Y2HfN3 [Immm], point defect Ni(i) by r²SCAN (remark: with the framework broken) → binding energy of one added Ni atom -4.64 eV
ordered Ge0.125Si0.875 [P-43m], point defect Ni(i) by r²SCAN → binding energy of one added Ni atom -0.76 eV, volume that one added Ni atom takes up 4.7 Å³, change of the cell's net moment with one Ni atom added 0.00 μB
HfZr5N5 [C2/m], point defect Ni(i) by GGA-PBEsol → binding energy of one added Ni atom -1.32 eV, volume that one added Ni atom takes up 9.4 Å³, change of the cell's net moment with one Ni atom added 0.00 μB